Computed values

Within r²SCAN+rVV10, hexagonal Ti₃Ru₃As₂P in P6̄, #174 is found to have a D_calc of 8.03 g/cm3, a cohesive energy of 5.84 eV per atom and a total density of states (TDOS) at EF of 0.693 per eV per atom.
rhombohedral CuZnSe₂ in R3m, #160 was studied in r²SCAN, where its D_calc equals 5.57 g/cm3, its energy relative to competing phases equals 24 meV/atom, its cohesive energy equals 3.11 eV per atom and its total density of states (TDOS) at EF equals 0.50 per eV per atom.
Ti2WC3 in C2/m was studied in r²SCAN, where its D_calc equals 8.62 g/cm3, its energy relative to competing phases equals 41 meV/atom, its cohesive energy equals 7.40 eV per atom and its total density of states (TDOS) at EF equals 0.30 per eV per atom.
tetragonal Fe₄N in I4/mmm, #139 was studied in r²SCAN, where its D_calc equals 7.34 g/cm3, its energy relative to competing phases equals 25 meV/atom, its cohesive energy equals 4.75 eV per atom and its total density of states (TDOS) at EF equals 0.65 per eV per atom. Measurements on Fe4N (E2_1 cubic, Pm-3m) find a density of 7212 kg/m³.